* hexagonal Ag1 Bi1 Cu1 in P63mc, #186: WC density of states within about 0.2 eV of the Fermi level 0.430 states/eV per atom
* rhombohedral Ca1 In2 O6 Sn1 in R3, #146, (10-10) in-plane biaxial strain of +1.5%: HSE06+BSE refractive index at 589 nm with excitons 2.118